{"compound": "SiO2/Si(001) (model 2)", "system": "Si atom (bonded to 4 O at 1.61 to 1.63 Å; 4.9 Å into the amorphous SiO2 from the interface) in a stack", "method": "HSE06 ΔSCF", "remark": "atoms' shifts narrowly missed their lab check; one small model of the interface; the frozen core made Si's shifts 12% too large in test molecules; includes this model's interface dipole", "Si 2p core-level shift with respect to the mean binding energy in the silicon interior [eV]": 4.26}